Simulation summary

- CuAl (C2/m), aluminum self-interstitial, cell with β = 125°: DFT-r2SCAN (remark: not checked against measurements; its lowest form is Al on Cu's site plus Cu interstitial; the path runs obliquely to this direction) ΔV$_{m}$ along a -2.8 Å³, Vineyard prefactor for migration along a 330 THz, magnitude of the imaginary frequency at the saddle point for migration along a 2.8 THz
- the reaction Mo(NH2)F3* → MoF3* + NH2* on Mo/N-terminated β-Mo2N(001): RPBE//rev-vdW-DF2 (remark: this method puts whole depositions too far uphill) ΔE$_{rxn}$ (species adsorbed separately) 0.63 eV
- α-quartz SiO$_{2}$, boron atom occupying a silicon lattice site neighboring a carbon atom occupying an oxygen lattice site, charge +1, C1 symmetry, local vibrational mode: the 4th highest of 4, shared by the defect's C and B, in a phonon gap: DFT-r2SCAN KE(defect C)/KE(mode) 0.39, KE(defect B)/KE(mode) 0.18, mode kinetic energy fraction on O at 1.34 Å from the defect's B 0.16, mode kinetic energy fraction on O at 1.33 Å from the defect's B 0.14, vibration angle of the defect's C atom with respect to the c-axis 36 °
- amorphous phase of In-Ga-Zn-O with 5:1:6 cation stoichiometry, Zn atom (bonded to 4 O; 3.09 Å from the defect) at an O vacancy holding one H (charge -1; as H on metal; the missing O was bonded to 1 In, 1 Ga and 1 Zn; nearest metals Ga at 1.6 Å, In at 2.2 Å, Zn at 2.9 Å, In at 3.3 Å and In at 3.5 Å): LAK on r²SCAN geometries (remark: such values missed their lab check; a learned potential made the glass; it may ionize in a larger cell; metals trap two of the electrons, and in HSE06 such forms are almost never as stable as charge +1) QCC C_Q for Zn-67 -17.8 MHz
- Si(100)-(2×1), with one H on each dimer atom, C atom (in C4H9O; bonded to 3 H and C) of reacted butanal (turned into C4H9O (with H from the slab, on Si)), coverage 0.85 per nm²: r²SCAN on r²SCAN+rVV10 geometries (remark: other products may be lower) Bader charge on C in the ground state 0.04 e, Bader charge of C with the core hole (hole charge included) -1.10 e, increase in the adsorbate's Bader electron population with the core hole (an overestimate of the charge transfer) 0.08
- amorphous Ga-Zn-O with Ga:Zn = 2:1, O atom (bonded to 3 Ga; to 3 Ga and 1 Zn without the defect; 3.31 Å from the defect) at an O vacancy (charge 0; the missing O was bonded to 1 Ga and 2 Zn; nearest metals Zn at 1.3 Å, Ga at 1.8 Å, Zn at 2.8 Å, Ga at 3.0 Å and Zn at 3.1 Å): DFT-r2SCAN (remark: not checked against measurements; a learned potential made the glass; includes a lasting rearrangement of the glass; with the core hole its sign may differ) O 1s binding energy shift without final-state effects, relative to the O average in the defect-free film -0.88 eV, initial-state ΔBE(O 1s) vs. the same atom without the defect -0.39 eV
- beta-Ga2O3 (C2/m), interstitial Cl, in the lowest form on its migration path: DFT-HSE06 (remark: a rival form or path lies close; not checked against measurements) relaxation volume of the defect with charge -1, electron chemical potential at the VBM 17.5 Å³, charge-state -1 relaxation volume, Fermi level pinned to the conduction band edge 10.1 Å³
- amorphous HfO$_{2}$ surface bearing 6.7 OH groups per nm², reaction Hf(NEtMe)4 → HfC12H32N4(H)* (in which the surface's O-H bond parts, with what it took from the surface in brackets; Hf(NEtMe)4 = tetrakis(ethylmethylamido)hafnium) at a full inhibitor layer of trimethoxy(propyl)silane (bound by Si(nPr)(OMe)3 + H* → SiC5H13O2* + CH4O; 2.5 per nm²), 1.19 nm² cell: optB88-vdW//r²SCAN+rVV10 (remark: not checked against measurements; an unconfirmed saddle; one patch of a glass that a learned potential made) ΔE$_{TS}$ (vs. separated reactants) 0.99 eV, activation barrier relative to the adsorbed state 2.04 eV, increase in TS energy caused by the inhibitor, relative to the uninhibited surface, each at its best site 2.72 eV
- adsorbate-free Pt(111), one impact of a neutral 6.8 eV Xe atom, incident at 45° from the normal, on a line that passes 1.53 Å from Pt at the top and 1.54 Å from Pt at the top, slab at 0 K, depths below the host's highest atom, negative above it: r²SCAN molecular dynamics (remark: one trajectory, not a mean) E$_{kin}$,proj(t = 1.3 fs) 6.86 eV, E$_{kin}$,proj(t = 24 fs) 6.89 eV, E$_{kin}$,proj(t = 44.4 fs) 6.91 eV, E$_{kin}$,proj(t = 64.9 fs) 6.80 eV, E$_{kin}$,proj(t = 85.6 fs) 6.40 eV, E$_{kin}$,proj(t = 107.6 fs) 4.88 eV
- bare W(110) slab, C atom (in C5MoO5; bonded to O and Mo, and to 3 W of the surface; C-O 1.31 Å, C-Mo 2.17 Å, C-surface W 2.20 to 2.32 Å) of the adsorbed product of the step Mo(CO)6 → Mo(CO)5* + CO*, coverage 0.88 per nm²: RPBE ΔSCF on r²SCAN+rVV10 geometries (remark: its lab check passed, but had no case like this; the product may have lower forms) BE(C 1s) relative to the Fermi edge with single-line experimental calibration 284.62 eV
- the gas-phase ion-pair formation e⁻ + VO2Cl → VOCl⁺ + O⁻ + e⁻: B2GP-PLYP-D3(BJ)//ωB97X-D3(BJ) (remark: not checked against measurements) thermochemical threshold E$_{th}$(0 K) 13.31 eV
- elementary step Ti(NH)Cl* → TiNCl* + H* at the N/Ti-terminated (100) surface of TiN: optB88-vdW//rev-vdW-DF2 (remark: this method puts whole depositions too far uphill) ΔE$_{rxn}$ (species adsorbed separately) 0.90 eV
- [Si(C$_{7}$H$_{4}$O$_{3}$)(OH)$_{3}$]- (solvent: water), trigonal bipyramidal, singlet, ligand bound by 1 carboxyl O and 1 phenolic O; ligand, in any protonation state: salicylate: B3LYP-D4/C-PCM with no outer waters bond length from Si to the ligand's phenolic O 1.704 Å, Si–O(carboxyl) distance 1.832 Å, shortest Si–O(hydroxo) bond distance 1.677 Å, length of the longest silicon–hydroxide bond 1.737 Å
- CaIr$_{2}$B$_{2}$ (Fddd), r2SCAN structure, axes a < b < c: DFT-r2SCAN ballistic-limit conductance per cross-sectional area, current crossing the (001) plane 0.128 ×10¹⁵ S/m², ballistic-limit conductance per cross-sectional area, current crossing the (100) plane 0.157 ×10¹⁵ S/m², ballistic-limit conductance per cross-sectional area, current crossing the (010) plane 0.233 ×10¹⁵ S/m², ballistic-limit conductance per cross-sectional area, current crossing the (110) plane 0.184 ×10¹⁵ S/m², ballistic-limit conductance per cross-sectional area, current crossing the (101) plane 0.167 ×10¹⁵ S/m², ballistic-limit conductance per cross-sectional area, current crossing the (011) plane 0.203 ×10¹⁵ S/m²
- (10-12)-oriented TaSi$_{2}$ surface (P6$_{4}$22), outer planes as cut: Ta/Ta/Si/Si at depths of 0.0/0.4/0.5/0.8 Å: rev-vdW-DF2 (remark: not checked against measurements; the surface reconstructs far from this termination) workfunction 4.3 eV [measured: TaSi2 (P6222): work function 4.71 eV (298 K)]
- Ca and Hf co-doped wurtzite Al$_{0.67}$Sc$_{0.33}$N (8.33% and 8.33% of cation sites, respectively), stress-free, one quasi-random Al24Sc16Hf4Ca4N48 cell, single domain: DFT-HSE06 (remark: not checked against measurements; functionals disagree widely) piezoelectric stress coefficient e$_{33}$ 3.19 C m⁻²
- pristine NiSi(010) in the Pnma setting with b as the smallest lattice parameter, surface Si atom (bonded to 4 Ni, and to O of the adsorbate; 0.1 Å above the adsorbate-free surface's top heavy atom) beside adsorbed atomic O, coverage 0.89 per nm²: PBEsol ΔSCF on r²SCAN+rVV10 geometries (remark: its lab check passed, but had no case like this; the thin slab distorts; the surface is metastable, as it has a lower form; a bond of the surface opens) BE(Si 2p3/2) relative to the Fermi edge with single-line experimental calibration 99.95 eV, Si 2p3/2 CLS relative to the substrate component 0.19 eV
- hydroxylated α-Al2O3(0001), with 15.3 bridging OH per nm², surface O atom (bonded to H and Al, and to Al of the adsorbate; donating 2 H bonds to O; 0.3 Å above the adsorbate-free surface's top heavy atom) beside intact adsorbed AlCl3, coverage 0.73 per nm²: PBEsol ΔSCF on r²SCAN+rVV10 geometries (remark: its lab check passed, but had no case like this) O 1s core-level binding energy (CLBE, from the surface's pre-adsorption vacuum level, aligned to one measured peak) 536.71 eV, O 1s CLS relative to the substrate component 2.37 eV
- freestanding (100)-oriented tetragonal ZrO$_{2}$ (P42/nmc) thin film with a thickness of 8 cation layers, indexed on a 3.6 × 3.6 × 5.2 Å cell, with 1 × (O added as a peroxide) on each face per 37 Å² cell: one-shot HSE06 on r²SCAN+rVV10 orbitals and geometries (remark: not checked against measurements; it may have no barrier to the lower form; only metastable) surface energy σ (mean of both faces, relative to the crystal and free O2 at 0 K) 1.6 J/m2, relative energy ΔE taking the bulk m-phase (P21/c) and isolated O$_{2}$ at 0 K as zero 564.2 meV per cation
- fcc Rh Σ5 (001) twist grain boundary containing F, substituting on the most open Rh site, one solute atom per 0.72 nm²: DFT-r2SCAN (remark: this method missed its lab check) segregation energy ΔE$_{seg}$ from a bulk Rh substitutional site (negative if bound) -0.91 eV
- gas-phase reaction W((CH3)3CN)2(N(CH3)2)2 → W(CH3C(CH3)N)((CH3)3CN)(N(CH3)2)2 + CH3: r²SCAN+rVV10//PBE0-D3(BJ) (remark: not checked against measurements) reaction enthalpy at 298 K 261.5 kJ mol⁻¹
- gas-phase dissociative electron attachment e⁻ + TiCl4(OMe2) → TiCl3(OMe2) + Cl⁻: B2GP-PLYP-D3(BJ)//ωB97X-D3(BJ) (remark: not checked against measurements) thermochemical threshold E$_{th}$(0 K) -0.27 eV
- anatase TiO2 with 2 In for Ti and 2 Ta for Ti in 8 formula units, lowest arrangement found, stress-free: DFT-PBEsol (remark: the same calculation in r2SCAN+rVV10 missed its lab check; these methods wrongly put other TiO2 phases below rutile) relative energy (rutile = 0) -19.0 meV per formula unit
- zircon-type HfSiO$_{4}$, phosphorus atom occupying a silicon lattice site neighboring a hydrogen interstitial, charge 0, Cs symmetry, local vibrational mode: the 2nd highest of 6, a bend or wag of H across its bond to P: HSE06 at r²SCAN's lattice harmonic wavenumber 1526 cm-1